Simulation summary

At the DFT (r2SCAN) level, CGe3Pb2 (No. 8) (at the lattice parameters of Sn2Ge3C) shows a softest optical mode frequency at q = 0 (negative if unstable) of 33.57 cm-1.

At the DFT-LDA level, the potassium yttrium oxide KYO2 (No. 194) shows a softest optical mode frequency at q = 0 (negative if unstable) of 56.85 cm-1, a one-third of the trace of the high-frequency dielectric tensor of 3.663, a mean long-wavelength refractive index of 1.914 and a birefringence (n_e − n_o) of -0.144.